Calculated properties

Within r2SCAN, TaMo₃ [Immm] (uniaxial strain ∥ [001]: +2%) is found to have a lattice parameter a of 3.178 angstrom, a b-axis lattice constant of 4.467 angstrom, a length of lattice vector c of 9.198 angstrom, a crystal density of 11.92 g/cc, an average nearest-neighbor distance ⟨d_NN⟩ of 2.741 angstrom and a smallest first-neighbour distance of tantalum of 2.741 angstrom. Within r2SCAN, SrVSb₂ [R-3m] is found to have an electronic DOS in a window of about ±0.2 eV centered on the Fermi energy of 0.650 states/eV per atom, a ⟨v_F⟩ of 3.171 10⁵ m/s, a spin polarisation of the electronic states near the Fermi level of 60.12 % and a max. atomic spin moment m_s of 1.836 Bohr magnetons.